First-principles data

r2SCAN on HSE06 geometries gives a Ca_Al-Ca_Al pair in wurtzite AlN (charge 0, spin 1, about C1 symmetry, nucleus: N with 3 Al at 1.90 to 1.95 Å and 1 Ca at 2.19 Å, 3.4 Å from the atom with the most spin) (remark: in a test radical the isotropic part was over 25% off the all-electron value) a ¹⁴N Fermi contact hyperfine constant of 20.7 MHz and an axial part b of the ¹⁴N hyperfine interaction (A∥ = a_iso + 2b) of 16.4 MHz. HSE06 hybrid DFT predicts that a Zn_Ga-Fe_Ga pair in α-GaN (charge -1, spin 5/2, about Cs symmetry, nucleus: N with 2 Ga at 1.91 Å, 1 Fe at 1.92 Å and 1 Zn at 2.03 Å, 1.92 Å from the atom with the most spin) has a ¹⁴N Fermi contact hyperfine constant of 5.34 MHz, an axial part b of the ¹⁴N hyperfine interaction (A∥ = a_iso + 2b) of 0.89 MHz, an integrated spin magnetization in the atom's Voronoi volume of 0.204 electrons, a s-projected spin magnetization within the atom's PAW sphere of 0.011 electrons and an integrated p spin density inside the atomic PAW sphere of 0.128 electrons.